Simulation summary

## La4Cu3MoO12 (Pmmn)
r2SCAN results
density: 5.75 g/cm³
energy relative to competing phases: 26 meV/atom
E_coh per atom: 5.92 eV/atom

## monoclinic CuYBa₂S₄ (C2/m)
r2SCAN results
density: 4.43 g/cm³
energy relative to competing phases: 65 meV/atom
E_coh per atom: 5.02 eV/atom

## triclinic TaHf₂LuO₈ (P1)
r2SCAN results
density: 10.00 g/cm³
E_coh per atom: 7.61 eV/atom

## hexagonal LiNa₂As (P6₃/mmc)
r2SCAN results
density: 2.47 g/cm³
energy relative to competing phases: -4 meV/atom
E_coh per atom: 2.30 eV/atom

## monoclinic TiZrLi₄O₆ (C2)
r2SCAN results
density: 3.80 g/cm³
energy relative to competing phases: 22 meV/atom
E_coh per atom: 5.70 eV/atom

## rhombohedral Ti₅Sb₂S₃ (R3̄m), spin polarisation off
PBE results
density: 5.55 g/cm³
E_coh per atom: 5.11 eV/atom
density of states at the Fermi energy: 0.76 per eV per atom

## MnGa2Se4 (I-4)
PBE results
density: 4.70 g/cm³
energy relative to competing phases: -10 meV/atom
E_coh per atom: 3.36 eV/atom

## Li2MnGeO4 (Pc)
r2SCAN results
density: 3.81 g/cm³
E_coh per atom: 4.79 eV/atom